Compound, Space group, Case, Theory, Strain energy Es [meV/atom], Axial stress under uniaxial loading (tensile positive) [GPa]
cubic SrTiO3, "Pm-3m, No. 221", under uniaxial strain of -1% in the [110] direction, PET-OMat-S+D3(BJ) (machine-learned potential), 1.042, -2.807